With MACE-MPA-0 (machine-learned potential), we obtain for Si4GeC3 (space group P-43m) (-2% uniaxial strain along [111]) a volume of 12.7 Å³/atom.
With DFT (PBE), we obtain for YHF (space group F-43m) a calculated band gap of 0.00 eV.
With HSE06@PBE, we obtain for CdGa2Se4 (space group I-4) (on the lattice of CdGa2S4) a calculated band gap of 2.43 eV. In the lab, unstrained CdGa2Se4 (I-4) shows a band gap of 2.43 eV (single crystal, photoelectric measurements).
With GFN1-xTB (tight binding), we obtain for Ga2AlAs3 (space group P3m1) a bulk modulus of 57 GPa.